Calculated properties

PBEsol predicts that W randomly substituted for Al in ScAl₃ (space group Pm3̄m) (c = 5.8/100 per lattice site, or 8% relative to Al sites only) has a N(EF) of 0.39 states/(eV atom). r2SCAN predicts that Mn_{Ti} in anatase TiO₂ (total spin moment of 3 μB in the 0 charge state and 4 μB in the -1 charge state) (remark: the host also self-traps holes; from an extrapolated curve; such barriers missed their lab check, and real ones can be far lower) has a Marcus barrier height for hole trapping at the defect with charge -1 of 0.48 eV. r2SCAN gives polar orthorhombic (Pca21) HfO₂ with S on 6.25% of the anion sites (stress-free Hf₃₂O₆₀S₄ supercell, uniform polarization switching through the Pbcm phase, oxygen passing through the cation planes) (remark: the same calculation in r2SCAN+rVV10 missed its lab check; real films switch at far lower fields) an intrinsic coercive field for forward switching, from the steepest slope of the energy path of 12.7 MV/cm and an ideal coercive field from the steepest point of the switching energy profile, backward of 12.7 MV/cm. HSE06+rVV10 on r2SCAN+rVV10 geometries predicts that Li adatom on freestanding pristine 1H-WSe₂ monolayer, biaxially stretched by 2% (remark: not checked against measurements) has an out-of-plane migration barrier through the layer from the landing site of 2.50 eV. transition-state theory on ωB97M-V//r2SCAN+rVV10 with a CCSD(T) cluster correction gives the reaction Ga(CH3)3(g) + H* → Ga(CH3)2* + CH4(g) (exchange with a surface group; the two bonds swap partners) at a surface Ge atom on Ge(110) surface with H termination (periodic surface cell, 1.36 nm²) (remark: not checked against measurements) a log10(rate/s⁻¹) per free site from the gas at 1 Torr, 300 °C of -8.3, a log10(rate/s⁻¹) per free site from the gas at 1 Torr, 400 °C of -7.0, a log10(rate/s⁻¹) per free site from the gas at 1 Torr, 500 °C of -6.1, a log10 of the surface reaction rate constant in s⁻¹, starting from the adsorbed state, at 300 °C of 0.4, a log10 of the surface reaction rate constant in s⁻¹, starting from the adsorbed state, at 400 °C of 2.1 and a log10 of the surface reaction rate constant in s⁻¹, starting from the adsorbed state, at 500 °C of 3.4. r2SCAN+rVV10 predicts that a vacuum-separated HfO₂ (001) slab containing 6 cation layers and constructed from the monoclinic structure (space group P21/c) (p(2×1), clean surfaces, 2 substitutional Lu at Hf sites with 1 O vacancy per 53 Å² cell, dopants in the surface cation layer) (remark: this method missed its lab check) has a Lu segregation energy relative to the film center, negative when favorable of -0.928 eV per Lu. LAK + Landauer transport predicts that the Cu-decorated Σ9 (221)[11̄0] symmetric tilt grain boundary in fcc Ir (occupying Ir lattice sites, 2.25 solutes per nm²) (remark: the same calculation in r2SCAN missed its lab check on pure metals' clean boundaries; may not be converged) has a segregation-induced change in GB specific resistance of 0.034 fΩ m², a specific resistance of 0.708 fΩ m², an average probability of electron reflection of 57.7 % and an areal Landauer conductance of 0.8152 ×10¹⁵ S/m². DD-PBE0 on HSE06 geometries gives F on O's site next to Nb on Hf's site in monoclinic HfO2 (space group P21/c) (charge -1, spin 1/2, on the O site with 3 Hf at a mean 2.08 Å, about C1 symmetry, nucleus: Hf with 7 O at 2.08 to 2.25 Å, 3.21 Å from the atom with the most spin) (remark: this charge is never the stable one) a local spin population from Voronoi analysis of -0.058 electrons. LAK on r2SCAN geometries predicts that heavily doped SiGe (F-43m) with 1.56% substitution of Si by Cd ([Cd] = 3.7×10²⁰ cm⁻³) (ordered alloy, periodically repeated neutral dopants, lattice constants fixed at the undoped r2SCAN values, no SOC) (remark: not checked against measurements; its carriers are neither clearly free nor bound) has a net magnetisation per impurity atom of 1.8 μB, an atom-resolved magnetic moment M(Cd) of 0.16 μB and a local magnetic moment on the neighbors of Cd of 0.44 μB. HSE06 (partly with r2SCAN force constants) + T-matrix and Boltzmann transport predicts that Ni on Ga's site in beta-Ga2O3 (space group C2/m) (octahedral Ga site, charge +1, no free-carrier scattering, 1e20 defects/cm³) (remark: the same calculation in r2SCAN missed its lab check on dopants that give free carriers; the change in the bonds probably reaches beyond the atoms calculated) has an average phonon-defect relaxation rate 1/τ at 1.5 THz, mass mismatch only of 0.011 ns⁻¹, an average phonon-defect relaxation rate 1/τ at 2 THz, mass mismatch only of 0.040 ns⁻¹, an average phonon-defect relaxation rate 1/τ at 3 THz, mass mismatch only of 0.21 ns⁻¹, an average phonon-defect relaxation rate 1/τ at 4 THz, mass mismatch only of 1.9 ns⁻¹ and an average phonon-defect relaxation rate 1/τ at 6 THz, mass mismatch only of 3.0 ns⁻¹. r2SCAN+rVV10 gives one NH3 molecule in GeS₂ with an amorphous structure (at one cell's bottleneck, in a ring of 9 Ge and 9 S atoms, centred 2.21 Å from the nearest atom of the undisturbed glass, closest contact N to Ge 2.17 Å, at the transition state) (remark: a learned potential made the glass; a lower path may be missing; the top is approximate, as no saddle converged) a 7th highest guest harmonic frequency in the frozen-host approximation of 730 cm-1, a 8th highest guest harmonic frequency in the frozen-host approximation of 670 cm-1, a 9th highest guest harmonic frequency in the frozen-host approximation of 320 cm-1, a 10th highest guest harmonic frequency in the frozen-host approximation of 260 cm-1 and a 11th highest guest harmonic frequency in the frozen-host approximation of 140 cm-1. RPBE gives Ga at the Σ9 (221)[1-10] symmetric tilt grain boundary in bcc Mo (one solute atom per 0.89 nm²) (remark: only its sign in r2SCAN was checked against measurements) a Rice-Wang embrittlement energy per solute atom, signed negative for embrittlers and positive for cohesion enhancers, solute at its lowest-energy site on either fracture surface of -0.78 eV.